{"formula": "Au", "sg": "Fm-3m", "case": "tensile axis ∥ [111], all other σij = 0", "xc": "DFT (r2SCAN)", "remark": "past the first instability in r2SCAN", "distance between the Au-Au neighbours that the load stretches most (at 5% tensile strain) [Å]": 2.998}